Simulation summary

[DFT-r2SCAN] tetragonal NbW₂Ir₃ (P4/mmm): density of states at the Fermi energy = 0.53 per eV per atom
[DFT-r2SCAN] tetragonal VMn₆Ge (P4/mmm): density of states at the Fermi energy = 0.72 per eV per atom
[DFT-r2SCAN] Ba2RhPt3As4 (P-4m2): density of states at the Fermi energy = 0.56 per eV per atom
[DFT-r2SCAN] tetragonal TaMn₃Pt₁₂ (P4/mmm): density of states at the Fermi energy = 0.64 per eV per atom
[DFT-r2SCAN] Y2CoPt3Si4 (P-4m2): density of states at the Fermi energy = 0.38 per eV per atom
[DFT-r2SCAN] orthorhombic La₄ZnSi₃ (Pmm2): density of states at the Fermi energy = 0.50 per eV per atom
[r2SCAN+rVV10] hexagonal TaSe₂ (P6₃mc): density of states at the Fermi energy = 0.55 per eV per atom
[DFT-r2SCAN] La2Rh4AgSn3 (P-4m2): density of states at the Fermi energy = 0.50 per eV per atom
[DFT-r2SCAN] Sr4Pt2Au (R-3m): density of states at the Fermi energy = 0.61 per eV per atom
[DFT-r2SCAN] orthorhombic VW₄Mo₄ (Fmmm): density of states at the Fermi energy = 0.39 per eV per atom
[DFT-r2SCAN] trigonal Ti₁₀CuSn₆ (P3̄1m): density of states at the Fermi energy = 0.69 per eV per atom
[DFT-r2SCAN] cubic Hf₃In (Pm3̄m): density of states at the Fermi energy = 0.74 per eV per atom
[DFT-r2SCAN] rhombohedral Ag₃Mn₃TiS₈ (R3̄m): density of states at the Fermi energy = 0.22 per eV per atom
[DFT-r2SCAN] orthorhombic Y₂Zn₂In (Cmmm): density of states at the Fermi energy = 0.71 per eV per atom
[DFT-r2SCAN] orthorhombic Sr₃Ni₄P₄ (Immm): density of states at the Fermi energy = 0.57 per eV per atom
[r2SCAN+rVV10] LaAs2 (Cmce): density of states at the Fermi energy = 0.36 per eV per atom
[DFT-r2SCAN] SrZnGe2 (Cmcm): density of states at the Fermi energy = 0.26 per eV per atom
[DFT-r2SCAN] orthorhombic ZrFe₂BC (Cmcm): density of states at the Fermi energy = 0.36 per eV per atom
[DFT-r2SCAN] Ti2AlB2 (P4/mbm): density of states at the Fermi energy = 0.32 per eV per atom
[DFT-r2SCAN] orthorhombic Sr₃Pd₄Sn₄ (Immm): density of states at the Fermi energy = 0.46 per eV per atom
[DFT-r2SCAN] La2In3Sn3 (Pmmm): density of states at the Fermi energy = 0.49 per eV per atom
[DFT-r2SCAN] ScMn2Al4 (I4/mmm): density of states at the Fermi energy = 0.51 per eV per atom
[r2SCAN+rVV10] Ba2AgAu3Bi4 (P-4m2): density of states at the Fermi energy = 0.36 per eV per atom
[DFT-r2SCAN] orthorhombic Hf₄Co₃Cu (Pmm2): density of states at the Fermi energy = 0.68 per eV per atom